{"compound": "tetragonal FeCoPtNi₅", "space_group": "P4/mmm", "system": "+2.4% axial strain in the [110] direction", "method": "DFT-PBE", "magnetization M [μB per atom]": 1.0}
{"compound": "orthorhombic Co₄Pd₃Ni", "space_group": "Amm2", "system": "-3% (001) biaxial strain", "method": "DFT-PBE", "magnetization M [μB per atom]": 1.1}